{"compound": "Ca2LaIr9", "space_group": "R-3m", "method": "DFT-r2SCAN", "resistivity × MFP, worst axis [×10⁻¹⁶ Ω m²]": 21.1}
{"compound": "InGaMo2O8", "space_group": "P-3m1", "method": "r2SCAN+U", "B/G": 1.85, "longitudinal speed of sound [km s⁻¹]": 4.29, "shear wave velocity [km s⁻¹]": 2.40, "average sound velocity [km s⁻¹]": 2.68, "Debye characteristic temperature [K]": 312, "minimum lattice thermal conductivity κ_min [W/(m·K)]": 0.78}
{"compound": "K2NpO4(O2)", "space_group": "C2/m", "method": "r2SCAN shifted to the HSE06 gap", "589 nm refractive index for polarization 29° off the c-axis": 1.66, "RI at 589 nm (along b)": 1.82, "refractive index at 589 nm in a direction 11° from the a axis": 1.88}
{"compound": "Zr2Ag", "space_group": "C2/m", "method": "DFT-r2SCAN", "real part of the relative permittivity at 633 nm": -0.18, "imaginary part of the dielectric constant at a wavelength of 633 nm": 25}
{"compound": "MoNi2Pt9", "space_group": "P4/mmm", "method": "DFT-r2SCAN", "Mo 4d contribution to N(EF) in states per eV per Mo atom": 1.38, "Ni 3d contribution to N(EF) in states per eV per Ni atom": 1.09, "Pt 5d contribution to N(EF) in states per eV per Pt atom": 0.78}
{"compound": "C17H16N4", "space_group": "Pc", "method": "r2SCAN+rVV10", "modulus of elasticity in shear [GPa]": 5.6, "Young's modulus [GPa]": 14.4, "Poisson coefficient": 0.30, "D_calc [g/cc]": 1.34, "inverse volume compressibility [GPa]": 11.7, "universal elastic anisotropy index": 1.2}
{"compound": "Li3MnPtO6", "space_group": "C2", "method": "DFT-r2SCAN", "distance between the nearest manganese and oxygen atoms [Å]": 1.89, "distance between the nearest platinum and oxygen atoms [Å]": 1.96, "distance between the nearest lithium and oxygen atoms [Å]": 2.03}
{"compound": "Ba4InPu3O12", "space_group": "P-1", "method": "r2SCAN+U", "In-site Vzz [×10²¹ V/m²]": 8.07, "EFG asymmetry parameter η at the In site": 0.30, "absolute value of eQV_zz/h at the indium nucleus [MHz]": 151, "highest NQR transition frequency for In [MHz]": 24.9}
{"compound": "Na4SeS", "space_group": "I41/amd", "method": "DFT-HSE06", "theoretical minimum direct energy gap [eV]": 3.26, "theoretical E_gap with SO coupling [eV]": 3.19}
{"compound": "LaRh6Si3Sb", "space_group": "P-6m2", "method": "DFT-r2SCAN", "La 5d contribution to N(EF) in states per eV per La atom": 0.49, "La 4f contribution to N(EF) in states per eV per La atom": 0.059, "Rh 4d contribution to N(EF) in states per eV per Rh atom": 0.45, "Si 3p contribution to N(EF) in states per eV per Si atom": 0.23, "Sb 5s contribution to N(EF) in states per eV per Sb atom": 0.066, "Sb 5p contribution to N(EF) in states per eV per Sb atom": 0.18}
{"compound": "La2MgMoO6", "space_group": "P-1", "method": "r2SCAN+U", "average La Bader charge [e]": 2.13, "average Mg Bader charge [e]": 1.76, "average Mo Bader charge [e]": 2.30, "average O Bader charge [e]": -1.39}
{"compound": "YbGeI4", "space_group": "C2/m", "method": "r2SCAN+rVV10", "heat of formation [eV per atom]": -1.02}
{"compound": "BaRh2GaSn", "space_group": "I4mm", "method": "DFT-r2SCAN", "density of states at the Fermi level with spin-orbit coupling [per eV per atom]": 0.38}
{"compound": "LiCaGe", "space_group": "Pnma", "method": "DFT-r2SCAN", "unscreened plasma energy of the conduction electrons [eV]": 2.89, "lowest bare plasma energy over all polarisations [eV]": 2.20, "position of the lowest plasmon resonance [eV]": 12.95, "αs (opaque sample) [%]": 52, "T_lum (film thickness 10 nm) [%]": 57, "hyperbolic spectral bandwidth Δ(ħω) [eV]": 0.00}
{"compound": "RbLiSeF6", "space_group": "P312", "method": "DFT-r2SCAN", "me* (DOS) [m_e]": 1.7, "NC (300 K) [per cm³]": 5.6e+19, "energy separation to the next conduction band [eV]": 0.55, "hole effective mass [m_e]": 16, "DOS effective mass m*_DOS (holes) [m_e]": 18, "effective density of states in the valence band at 300 K [per cm³]": 1.9e+21}
{"compound": "CaYMg2", "space_group": "P4/mmm", "method": "DFT-r2SCAN", "λ at the reflectance dip [nm]": 440, "minimum reflectance of the dip [%]": 45}